Simulation summary

GW (G0W0 from HSE06) gives KAgHgS2 (#12) (ε_biax = +3% in the (010) plane) a computed VBM–CBM gap of 1.49 eV.
PET-OMAD-S (machine-learned potential) gives Na5AgAs2S8 (Pm) an average volume per atom of 25.4 Å3/atom.
DFT-HSE06 predicts that SrCdF4 (Cmcm) (on the lattice of SrCaF4) has a computed minimum vertical band gap of 5.595 eV.
vdW-DF2 predicts that ordered Sr0.75Ca0.25ZnO2 (#6) (remark: doubtful: it includes the strain energy of another functional's geometry) has a formation energy per atom of -2.60 eV/atom.
HSE12 predicts that LaSb (#194) has a computed minimum vertical band gap of 0.808 eV.
CAM-B3LYP gives stannite Ag2ZnSiSe4 an average volume per atom of 24.7 Å3/atom.
DFT-PBEsol predicts that ordered KAu2As0.5P0.5 (#5) (C2-ordered) has an average volume per atom of 31.0 Å3/atom.
DFT-HSE06 predicts that Na4CdAs2 (R-3m) has a formation energy per atom of -0.46 eV/atom.
DFT-HSE06 gives CrS (P63/mmc) (+2.4% biaxial strain in the (0001) plane) a computed VBM–CBM gap of 0.00 eV.
WC gives RbMg4Bi3 (#123) a computed minimum vertical band gap of 0.532 eV.
DFT-r2SCAN predicts that Rb4IrO4 (#12) has an average volume per atom of 21.5 Å3/atom.
DFT-PBEsol gives ordered Zr0.75Ti0.25S2 (#166) (at 3 GPa) (remark: doubtful: the gap is so narrow that the bands may be crossed or inverted) a computed VBM–CBM gap of 0.11 eV.